Computed values

| formula | symmetry | case | method | remark | local magnetic moment on the Mn atom in charge state +1, within its PAW sphere [Bohr magnetons] | local magnetic moment on the Mn atom in charge state 0, within its PAW sphere [Bohr magnetons] | local magnetic moment on the Mn atom in charge state -1, within its PAW sphere [Bohr magnetons] | local magnetic moment on the Mn atom in charge state -2, within its PAW sphere [Bohr magnetons] |
|---|---|---|---|---|---|---|---|---|
| B4C | Cm | interstitial Mn | r2SCAN | a lower state may be missing | 2.95 | 2.17 | 1.69 | 1.03 |